Simulation summary

- Fe3CoB8 (iron cobalt boride) in Pm, (210) face: r²SCAN surface energy 2.2 J m-2
- orthorhombic magnesium silicon nitride, (110) face: DFT-LDA surface energy 2.2 J m-2
- KNbTe2 (potassium niobium telluride) in P31m, (11-20) face: r²SCAN+rVV10 (remark: may be polar) surface energy 0.5 J m-2
- NdTiO3Cl in C2/m, (001) face: r²SCAN surface energy 0.3 J m-2